DFT results

- Cu10InSn (C2/m), -2.4% biaxial strain in the (010) plane, other dimensions held: HSE06 (remark: doubtful) density of states within about 0.4 eV of the Fermi level 0.210 states/eV per atom
- tetragonal VMn2Zn (P4/mmm): mBEEF (remark: doubtful) density of states within about 0.4 eV of the Fermi level 0.464 states/eV per atom, spin polarisation near the Fermi level -7.19 %, largest spin moment on one atom 3.536 μB